rhombohedral NaLiTaNbO6 (R3) (+3.6% biaxial strain in the (0001) plane) was studied in PBE (remark: doubtful: the result may have an error that comes from the set-up or the analysis), where its me* equals 1.15 m₀.
hexagonal LaH3O3 was studied in r2SCAN, where its me* equals 0.61 m₀.
Within r2SCAN+D3(BJ), wurtzite aluminum monophosphide is found to have a me* of 0.32 m₀.
Within PBE, PbCaHfSnO6 (F-43m) (remark: doubtful) is found to have a me* of 0.36 m₀.